{"formula": "Nb at the bcc Mo Σ11 (332)[1-10] symmetric tilt boundary", "case": "one solute per 0.93 nm² of boundary area", "xc": "r2SCAN meta-GGA", "remark": "this method missed its lab check", "segregation energy from a substitutional site in bulk Mo (negative if bound) (most stable site) [eV]": -0.22}